{"formula": "α-cristobalite SiO₂(101) slab terminated by single silanols at a coverage of 4.9 nm⁻²", "case": "reaction O-H* + MoO2Cl2 → O-MoO2Cl* + HCl at a full inhibitor layer of (dimethylamino)trimethylsilane (bound by SiMe3(NMe2) + H* → SiC3H9* + C2H7N; 2.5 per nm²), surface cell area 1.63 nm², p = 10 Pa", "xc": "transition-state theory on optB88-vdW//r²SCAN+rVV10", "remark": "not checked against measurements; with estimated vibrations", "Arrhenius activation energy of the reaction from the adsorbed state (400 °C) [eV]": 0.91, "log10 of the rate constant of the reaction from the adsorbed state in s⁻¹ (400 °C)": 3.8, "log10 of the reverse rate constant in s⁻¹ (400 °C)": 9.0, "log10 of the reaction probability per collision (400 °C)": -10.1}
{"formula": "ZnInGaO₄ (IGZO)", "sg": "R3m", "case": "substitutional Co impurity at the Zn site, at the chemical-potential limit giving the lowest formation energy, Δμ(Co) = 0 eV, Δμ(Zn) = -0.85 eV (elemental references)", "xc": "r²SCAN with HSE06 band edges", "remark": "not converged with the cell's size; the defect may not keep this charge in a larger cell; an unsure finite-size correction; not checked against measurements", "formation energy with Fermi level at valence band top (charge +3) [eV]": -2.42}
{"formula": "transfer of the cyclo[C(CH₂)CHCHCHCH] ligand from Rh(cyclo[C(CH₂)CHCHCHCH])(chd)* to the Rh(211) surface, leaving Rh(chd)*", "case": "chd: 1,3-cyclohexadiene", "xc": "harmonic transition-state theory on RPBE//rev-vdW-DF2", "remark": "a bond is so stretched that an adsorbate may be little more than its pieces; no saddle, as the path falls straight to the products", "log10 of the forward rate constant in s⁻¹ (200 °C)": 13.0, "log10 of the forward rate constant in s⁻¹ (300 °C)": 13.1, "log10 of the forward rate constant in s⁻¹ (400 °C)": 13.1}
{"formula": "diamond (carbon)", "case": "substitutional Gd, q = -1, defect density 1×10²⁰ cm⁻³, without phonon-carrier scattering", "xc": "HSE06 (partly with r²SCAN force constants) + T-matrix and Boltzmann transport", "remark": "the same calculation in r2SCAN missed its lab check on dopants that give free carriers; from a small supercell, whose images affect the defect strongly", "lattice thermal conductivity at 200 K [W/(m K)]": 377, "lattice thermal conductivity at 400 K [W/(m K)]": 391, "lattice thermal conductivity at 600 K [W/(m K)]": 375}
{"formula": "hydroxylated α-Al₂O₃(0001) surface with 15.3 bridging OH groups per nm²", "case": "Hf atom (bonded to 4 O, and to 3 O of the surface) of intact adsorbed Hf(OMe)4, adsorbed at a surface density of 0.73 × 10¹⁴ per cm²", "xc": "HSE06 ΔSCF on r²SCAN+rVV10 geometries", "remark": "not checked against measurements; less sure for a transition metal in a compound", "core-level Hf 4f7/2 binding-energy shift (relative to Hf bonded to 4 O in gaseous Hf(OMe)4) [eV]": -1.41}
{"formula": "*CH₃CH(CH₃)CH₂CH(CH₃)CH₃ → *CH₃CH(CH₃)CH₂C(CH₃)CH₃ + *H over Ru(0001)", "xc": "harmonic transition-state theory on optB88-vdW//rev-vdW-DF2", "remark": "the same calculation in rev-vdW-DF2 missed its lab check on barriers", "log10 of the forward rate constant in s⁻¹ (200 °C)": 3.7, "log10 of the forward rate constant in s⁻¹ (300 °C)": 5.2, "log10 of the forward rate constant in s⁻¹ (400 °C)": 6.3, "log10 of the backward rate constant in s⁻¹ (300 °C, per site at unit coverages)": 6.8, "log10 of the reaction probability per collision from the gas (300 °C)": -3.3}
{"formula": "surface-bound C2 on silicon-terminated CoSi₂(111)", "xc": "RPBE//rev-vdW-DF2", "remark": "the same calculation in rev-vdW-DF2 missed its lab check", "formation energy (against CH4(g) and H2(g)) [eV]": 4.62}
{"formula": "SrIrIn4", "sg": "Pmma", "case": "r2SCAN structure, axes b < c < a", "xc": "r²SCAN", "mean Fermi velocity [×10⁵ m/s]": 7.22}
{"formula": "amorphous phase of In-Ga-Zn-O with 1:2:1 cation stoichiometry", "case": "Ga atom (bonded to 4 O; 3.76 Å from the defect) at an O vacancy (charge +2; the missing O was bonded to 2 Ga and 1 Zn; nearest metals Zn at 2.1 Å, Ga at 2.7 Å, Ga at 2.9 Å, Ga at 3.3 Å and Ga at 3.3 Å)", "xc": "LAK on r²SCAN geometries", "remark": "such values missed their lab check; a learned potential made the glass; includes a lasting rearrangement of the glass", "quadrupole coupling C_Q of ⁷¹Ga [MHz]": -10.5}
{"formula": "BAs (boron monoarsenide)", "sg": "F-43m", "case": "1/6[11-2](111) slip, glide set, free-hole concentration of 2×10²⁰ cm⁻³", "xc": "HSE06 on r²SCAN geometries", "remark": "not checked against measurements", "unstable stacking fault energy (relaxed only along the normal) [mJ/m²]": 2515, "fault energy after the whole slip (relaxed only along the normal) [mJ/m²]": 51.8}
{"formula": "a single Cu adatom on Cu(100) with Pt in a quarter of its top layer", "xc": "transition-state theory on r²SCAN+rVV10", "remark": "not checked against measurements; the added element's arrangement is assumed; the prefactor is assumed, and may be tenfold off", "rate per path of exchange with a surface atom (25 °C) [s⁻¹]": 1.9e-05, "rate per path of exchange with a surface atom (100 °C) [s⁻¹]": 0.057, "rate per path of exchange with a surface atom (250 °C) [s⁻¹]": 520, "rate per path of exchange with a surface atom (400 °C) [s⁻¹]": 80000}
{"formula": "isolated neutral V–Ba atom pair", "case": "positive sign corresponds to δ+ on Ba, lowest electronic state obtained", "xc": "scalar-relativistic r²SCAN", "dipole moment (2.2 Å apart) [D]": 3.97, "dipole moment (2.4 Å apart) [D]": 2.60}